Calculated properties

compound  system  theory  remark  result
α-cristobalite SiO2(101) with 4.9 single silanols per nm²  reaction Al-O-H* + Zr(NMe2)4 → Al-O-Zr(NMe2)3* + HNMe2 (next cycle's ligand exchange; following O-H* + AlMe3 → O-AlMe2* + CH4 and then O-AlMe2* + H2O → O-AlMe(OH)* + CH4 and then O-AlMe(OH)* + H2O → O-Al(OH)2* + CH4; the grafted Al is bonded to one O and one OH of the surface), 1.63 nm² cell  HSE06-D3(BJ)//r2SCAN+rVV10  the starting surface has a lower form  computed pre-reaction bandgap of the thin slab with surface states included 7.22 eV; vacuum-aligned highest occupied eigenvalue of the initial slab -8.48 eV; slab LUMO energy relative to vacuum before the reaction step -1.26 eV
NH2/H-terminated AlN(10-10) (one NH2 per surface Al, one H per surface N)  reaction N-H* + AlH3(NEtMe2) → N-AlH2(NEtMe2)* + H2 (first ligand exchange), simulation cell of area 0.93 nm²  HSE06-D3(BJ)//r2SCAN+rVV10  -  computed pre-reaction bandgap of the thin slab with surface states included 4.89 eV; vacuum-aligned highest occupied eigenvalue of the initial slab -5.95 eV; slab LUMO energy relative to vacuum before the reaction step -1.06 eV; computed E_gap (thin slab, incl. surface states, TS) 4.08 eV; computed band gap of the thin slab after the reaction step (surface states included, any gas-phase product removed) 4.39 eV; position of the slab's highest filled level on the vacuum scale following the reaction and release of any volatile product -5.09 eV
amorphous Si3N4 functionalized with NH2 (4.3/nm²) and NH (4.3/nm²)  etch step (*N)2(*NH)Si(OH) + H2O(g) + H2O(g) → (*N)(*NH)Si(OH)2 + *NH + H2O(g) (H2O breaking the Si-N back bond (to *N), with a second H2O as the proton's relay), central Si with r(Si–O) = 1.64 Å and r(Si–N) = 1.71, 1.79, 1.86 Å before reaction, scissile bond 1.86 Å, A_cell = 1.16 nm²  r2SCAN+rVV10  its edge-sharing tetrahedra may be unusually reactive; one patch of a glass that a learned potential made; one site of one small amorphous model; the surface is metastable, as it has a lower form  computed band gap Eg of the thin slab after reaction (surface states included, any gas-phase product removed) 3.84 eV
Si(100)-(2×1), with one H on each dimer atom  etch step (*Si)2(*SiH)SiF + HF(g) + H2O(g) → (*Si)(*SiH)SiF2 + *SiH + H2O(g) (HF breaking the Si-Si back bond, with H2O as the proton's relay; doped with As; As in place of a subsurface Si, two bonds from the site), 1.18 nm² cell  HSE06-D3(BJ)//r2SCAN+rVV10  a state is metallic, and so sensitive to the k-mesh; its electronic state is in doubt; its k-points omit Γ, so the gap may be too wide  computed pre-reaction bandgap of the thin slab with surface states 0.00 eV
fluorine-terminated germanium (110) with one Ge-F bond per top-layer atom  etch step (*Ge)(*GeF)GeF2 + HF(g) → (*Ge)GeF3 + *GeHF (HF breaking the Ge-Ge chain bond; once the site has reacted with 1 F2), in-plane cell area of 1.36 nm²  HSE06-D3(BJ)//r2SCAN+rVV10  its k-points omit Γ, so the gap may be too wide  computed pre-reaction bandgap of the thin slab with surface states 2.37 eV; pre-reaction highest occupied energy level of the slab with respect to vacuum -7.92 eV; lowest unoccupied level of the slab relative to the vacuum level before reaction -5.55 eV; computed electronic gap of the thin slab model at the TS geometry, counting surface states 1.55 eV; computed electronic gap of the thin slab model with surface-bound products, counting surface states 2.37 eV
hydrogen-passivated Si0.5Ge0.5(100)-2×1 surface with a single H bonded to every dimer atom  etch step (*Ge)2(*SiH)Ge• + CH3F(g) → (*Ge)2(*SiH)GeF + CH3(g) (the dangling bond taking F from CH3F), in-plane cell area of 1.22 nm²  HSE06-D3(BJ)//r2SCAN+rVV10  its k-points omit Γ, so the gap may be too wide; one random arrangement of the alloy  computed pre-reaction bandgap of the thin slab with surface states 1.23 eV; pre-reaction highest occupied energy level of the slab with respect to vacuum -5.16 eV; lowest unoccupied level of the slab relative to the vacuum level before reaction -3.93 eV; computed electronic gap of the thin slab model at the TS geometry, counting surface states 0.97 eV; computed band gap Eg of the thin slab after reaction (surface states included, any gas-phase product removed) 2.04 eV; highest occupied orbital energy ε_HOMO of the slab relative to E_vac (post-step, any volatile product removed) -5.60 eV